Simulation summary

Crystal & Symmetry & Case & Functional & Remark & Result \\
\hline
Hf(CH3NCH2)(N(CH3)2)2Cp adsorbed on Si-terminated HfSi(210) (axes b < c < a) & - & - & rev-vdW-DF2 & - & r$_{max}$(C–N), adsorbate-internal bonds 1.49 angstrom; r$_{max}$(Hf–C), adsorbate-internal bonds 2.53 angstrom; length of the longest C-C bond within the adsorbed species 1.43 angstrom \\
O(2×1)/Mo(110) with threefold-hollow adsorption at θ_O = 0.5 & - & surface Mo atom (bonded to 2 O and 10 Mo, and to O of the adsorbate; 1.0 Å below the adsorbate-free surface's top heavy atom) beside reacted Ti(OiPr)4 (split into C9H21O3Ti (on Mo and O) and C3H7O (on Mo)), surface coverage 0.55 nm⁻² & r²SCAN ΔSCF on r²SCAN+rVV10 geometries & its lab check passed, but had no case like this; other products may be lower & Mo 3d5/2 core-level binding energy (CLBE, Fermi-level reference, aligned to one measured peak) 228.38 eV; Mo 3d5/2 core-level shift with respect to the substrate line 0.48 eV; initial-state term of ΔE$_{B}$(Mo 3d5/2) relative to the substrate line 0.64 eV; final-state contribution to the Mo 3d5/2 core-level shift relative to the substrate peak -0.16 eV \\
Al-Sc compound Al$_{3}$Sc & Pm$\bar{3}$m & L12, (001)[100] shear, remaining stress components relaxed to zero & RPBE & - & true shear stress τ at γ = 1.4% 0.99 GPa; true shear stress τ at γ = 3.5% 2.40 GPa; true shear stress τ at γ = 7% 4.49 GPa; true shear stress τ at γ = 10.5% 6.12 GPa; true shear stress τ at γ = 14% 6.93 GPa; true shear stress τ at γ = 17.5% 7.64 GPa \\
monoclinic HfO2 & P21/c & Nb on Hf's site next to Zr on Hf's site, charge +1, atom: O with 1 Nb at 1.92 Å, 1 Hf at 2.13 Å and 1 Zr at 2.23 Å, 1.9 Å from the defect & HSE06 ΔSCF on r²SCAN geometries & such values missed their lab check & O 1s core-level shift relative to the same site in the perfect crystal 0.69 eV; O 1s core-level binding energy shift relative to the average over O sites in the perfect crystal 0.43 eV \\
octafluorocyclobutane adsorbed on Ge(100)-(2×1), with one H on each dimer atom & - & coverage 0.78 per nm², intact & r²SCAN+rVV10 & - & shortest nonbonded C···H distance between adsorbate C and surface H 2.77 angstrom \\
amorphous In-Zn-O with In:Zn = 1:1 & - & In atom (bonded to 5 O and 1 H; to 6 O without the defect; 2.00 Å from the defect) at an O vacancy with one H 4.6 Å away (charge -1; as H on metal; the missing O was bonded to 3 In and 1 Zn; the metals nearest to the vacant site are In at 1.7 Å, In at 2.3 Å, In at 2.5 Å, In at 2.5 Å and Zn at 3.5 Å) & LAK on r²SCAN geometries & such values missed their lab check, which had only other elements; a learned potential made the glass; it may ionize in a larger cell; metals trap two of the electrons, and in HSE06 such forms are almost never as stable as charge +1 & nuclear quadrupole interaction constant C_Q(¹¹⁵In) 122 MHz \\
oxygen vacancy close to the interface between SiO$_{2}$ and the polar faces of 4H-SiC (model 3) & - & 0.7 Å into the amorphous SiO2 from interface 1, the Si face, (0001), of 4H-SiC against SiO2, total charge 0, reaction: among the atoms of Si-Si + H2, a step that breaks H-H and forms Si-H and Si-H & HSE06 + transition-state theory with a kT/h prefactor & one path at one site in one model; a more direct path may be much lower; not checked against measurements & log10 of the forward rate constant (s⁻¹) from the ZPE-corrected barrier at 125 °C -3.5; log10 of the forward rate constant (s⁻¹) from the ZPE-corrected barrier at 400 °C 3.4; zero-point-corrected log10 of the reverse reaction rate in s⁻¹ at 125 °C -27.3; zero-point-corrected log10 of the reverse reaction rate in s⁻¹ at 400 °C -10.6 \\
diffusion of the pair of substitutional Al and a vacancy on Ta sites along the (0001) twin boundary in WC-type TaN & - & - & DFT (PBEsol) & not checked against measurements; not relaxed in its magnetic state & lowest activation energy for migration along the boundary minus that in the bulk 0.12 eV; migration barrier in the easiest direction minus the bulk's, plus the segregation energy -1.30 eV \\
amorphous In-Ga-O with In:Ga = 1:2 & - & O atom (bonded to 3 Ga; 3.75 Å from the defect) at interstitial H (charge -1; as H on metal; nearest metals Ga at 1.8 Å, In at 2.0 Å, In at 2.7 Å, Ga at 3.2 Å and In at 3.4 Å) & DFT (r2SCAN) & such values missed their lab check; a learned potential made the glass; usually not the lowest form at this charge & ¹⁷O NMR quadrupolar coupling parameter C_Q 4.58 MHz; electric field gradient asymmetry parameter 0.29 \\
nickel silicide NiSi$_{2}$ & Fm$\bar{3}$m & Co atom occupying a Ni lattice site & optB86b-vdW on r²SCAN geometries & not checked against measurements & dissolution energy of Co with elemental bulk Co and Ni as reference states -0.65 eV \\
beta-Ga$_{2}$O$_{3}$ & C2/m & Sb atom occupying a Ga lattice site, charge +1, spin 1/2, on the Ga site with 6 O at a mean 2.00 Å, about Cs symmetry, nucleus: Ga with 4 O at 1.82 to 1.89 Å, 3.51 Å from the atom with the most spin, mean of 3 alike & hybrid DFT (HSE06) & this charge is never the stable one & ⁶⁹Ga quadrupole coupling constant 21.0 MHz; asymmetry parameter η 0.29; Voronoi spin population of the atom 0.004 electrons; s-orbital spin population in the atom's PAW sphere 0.001 electrons; l = 1 component of the spin population in the atom's PAW sphere 0.001 electrons \\
solid Cr(C6H5F)(CO)3 (C6H5F has SMILES Fc1ccccc1) & - & P21/c phase, molecular solid, 4 formula units in each primitive cell & r²SCAN+rVV10//rev-vdW-DF2 & the same calculation in rev-vdW-DF2 missed its lab check on differences between like compounds; melting and decomposition are ignored & log10 of the 25 °C saturation vapor pressure in Pa -2.0; log10 of the 75 °C saturation vapor pressure in Pa 0.6; log10 of the 125 °C saturation vapor pressure in Pa 2.5; temperature for a sublimation pressure of 1 Torr 388 K \\
the gas-phase abstraction Al(CH3CH(CH3)O)(CH3)2 + Br → Al(CH3CH(CH3)O)(CH2)(CH3) + HBr & - & - & PBE0-D3(BJ)//ωB97X-D3(BJ) & - & Δ$_{r}$H(298 K) 45.2 kJ/mol \\
ZB InP & - & B atom occupying a P lattice site, uncharged, 2 unpaired e⁻ & HSE06 (partly with r²SCAN force constants) + T-matrix and Boltzmann transport & the same calculation in r2SCAN missed its lab check; leaves out scattering by the defect's spin or reorientation; rough, as it's largely extrapolated to long waves; rough, as its electronic state depends on the k-points & lattice thermal conductivity at 300 K for a defect concentration of 1 × 10²¹ cm⁻³ 4.16 W m-1 K-1 \\
non-crystalline In–Ga–Zn oxide with [In]:[Ga]:[Zn] = 4:1:1 & - & O atom (bonded to 4 In; to 3 In without the defect; 2.55 Å from the defect) at interstitial H (charge -1; as a hydroxyl; nearest metals Zn at 2.3 Å, In at 2.6 Å, In at 2.6 Å, Zn at 2.9 Å and In at 3.0 Å) & DFT (r2SCAN) & not checked against measurements; a learned potential made the glass; it may ionize in a larger cell; metals trap two of the electrons, and in HSE06 such forms are almost never as stable as charge +1; without the cell's charged background, about 0.2 eV higher per unit of positive charge; with the core hole its sign may differ & initial-state chemical shift of the O 1s binding energy from its mean in the defect-free film -0.19 eV; initial-state O 1s core-level shift (CLS) from the same atom's binding energy in the pristine structure -0.01 eV \\
MgO & Fm-3m & Al on Mg's site next to Ti on Mg's site, charge +1, spin 1, about C2v symmetry & DD-PBE0 on HSE06 geometries & - & total spin population on the Al atoms 0.00 electrons; total spin population on the Mg atoms 0.06 electrons; total spin population on the O atoms 0.25 electrons; total spin population on the Ti atoms 1.69 electrons \\
near-interface V_O–S defect in the a-Al$_{2}$O$_{3}$/β-Ga$_{2}$O$_{3}$($\bar{2}$01) stack & - & at a depth of 1.1 Å in amorphous Al$_{2}$O$_{3}$ from interface 1 & HISS & one site in one model; a metastable level in HSE06; the same calculation in HSE06 missed its lab check & charge transition level (CTL) +1/0 with the β-Ga$_{2}$O$_{3}$ VBM set to zero 2.18 eV \\
tantalum silicide TaSi$_{2}$ & P6$_{2}$22 & free-standing [2$\bar{1}$$\bar{1}$0] NW (diameter 1.07 nm), 30 atoms/cell, cell formula Ta$_{10}$Si$_{20}$, 300 K, I ∥ wire axis & DFT (r2SCAN) & not checked against measurements; partly reconstructed from the ideal cut; magnetic here, unlike the bulk, perhaps spuriously; functionals differ widely on its moments & ballistic conductance 2.98 G₀; ballistic conductance normalised to cross-sectional area 0.255 ×10¹⁵ S/m²; ballistic G/A as a fraction of the bulk value 0.685; conductivity relative to bulk at the same constant relaxation time 0.334; percentage of ballistic conductance carried by majority-spin electrons 49 % \\
wurtzite AlN & P6$_{3}$mc & Zr-H pair (Zr$_\text{Al}$–H$_\text{i}$), charge +1, spin 1/2, about Cs symmetry, nucleus: Zr with 5 N at 2.04 to 2.90 Å and 1 H at 2.09 Å, part of the defect, 2.09 Å from the atom with the most spin & DD-PBE0 on HSE06 geometries & this charge is never the stable one; the sign means little, as η is near 1 & ⁹¹Zr quadrupole coupling constant C$_{Q}$ -24.9 MHz \\
α-GaN & - & B interstitial, defect charge +1, conc. 1E20 cm-3, w/o free-carrier scattering, directional avg. & PBEsol (partly with r²SCAN force constants) + T-matrix and Boltzmann transport & the same calculation in r2SCAN missed its lab check on dopants that give free carriers; the defect's scattering is probably a little low & k$_{L}$ (T = 300 K, boundary scattering length 20 nm) 15.3 W m-1 K-1; k$_{L}$ (T = 300 K, boundary scattering length 100 nm) 32.7 W m-1 K-1; k$_{L}$ (T = 300 K, boundary scattering length 1000 nm) 61.4 W m-1 K-1 \\
zinc-blende BP & - & H atom occupying a P lattice site, charge state -1, 1 unpaired electron, off-center H, free-carrier scattering neglected & r²SCAN + T-matrix and Boltzmann transport & this method missed its lab check on dopants that give free carriers; leaves out scattering by the defect's spin or reorientation; rough, as it's largely extrapolated to long waves & lattice thermal conductivity at 300 K for a defect concentration of 1 × 10²¹ cm⁻³ 51.1 W m-1 K-1 \\
β-Si3N4 & P63/m & Al on Si's site next to C on Si's site, net spin 1 μB at charge 0 and 0 μB at charge -1, in a metastable form at charge 0 & HISS & this method missed its lab check & (0/-) charge transition level above the VBM 1.33 eV; (0/-) charge transition level below the CBM 5.30 eV \\
non-crystalline In–Ga–Zn oxide with [In]:[Ga]:[Zn] = 1:4:1 & - & Ga atom (bonded to 4 O; 3.96 Å from the defect) at an O vacancy (charge 0; the missing O was bonded to 2 Ga; nearest metals Ga at 1.7 Å, Ga at 1.7 Å, Zn at 2.7 Å, Ga at 2.9 Å and Zn at 3.1 Å) & HSE06 on r²SCAN geometries & such values missed their lab check; a learned potential made the glass & ⁷¹Ga quadrupolar coupling constant C_Q 8.7 MHz \\
Sc/P co-substituted Hf$_{0.5}$Zr$_{0.5}$O$_{2}$ (monoclinic, P21/c) with cation fractions of 9.38% and 9.38%, respectively & - & relaxed lattice parameters and positions (zero stress), one Hf$_{13}$Zr$_{13}$Sc$_{3}$P$_{3}$O$_{64}$ SQS, no configurational averaging & DFT (LDA) & not checked against measurements & ΔE relative to the polar Pca2_1 phase -67.6 meV per formula unit \\